Computed values

| crystal | symmetry | functional | result |
|---|---|---|---|
| O$_6$PbSn$_2$Sr | P4$_2$/mcm | LMBJ | reciprocal of the direction-averaged inverse hole effective mass 1.242 m0 |
| MnMo$_7$ | P4/mmm | LDA | DOS within ~0.2 eV of E$_F$ 0.893 states/eV per atom; spin polarization ratio near the Fermi energy 9.23 %; maximum site-projected spin moment 0.406 Bohr magnetons |